Computed values

With DFT (PBEsol), we obtain for CuRu₂Sc₈Zn [No. 139] a density of states within about 0.4 eV of the Fermi energy of 1.074 states/eV per atom.
Calculations on AsOsP [No. 10] with SCAN+rVV10 yield a ΔEf of -0.41 eV atom⁻¹.
Calculations on CdCu₄Mg₂O₇ [No. 160] with DFT (PBEsol) yield a theoretical energy band gap of 0.00 eV.
With SCAN+rVV10, we obtain for MoTa₂W₄ [No. 166] (uniaxial [0001] strain of -1.2%) a density of states within about 0.2 eV of the Fermi energy of 0.390 states/eV per atom.
Calculations on CZnZr₂ [No. 194] with MS-PBEl yield a density of states within about 0.2 eV of the Fermi energy of 0.729 states/eV per atom.
Calculations on Li₂SeTeTl₂ [No. 99] with SevenNet-0 (machine-learned potential) yield a minimum optical phonon frequency ω_min at the Γ point (imaginary modes negative) of 31.75 1/cm.
With r2SCAN0, we obtain for PtSTe [F-43m] a theoretical energy band gap of 1.87 eV.
Calculations on CaMnSb₂ [No. 129] (under biaxial strain of +3% in the (001) plane) with DFT (r2SCAN) yield an ε⊥ (normal to the (001) plane) of -2.064 %.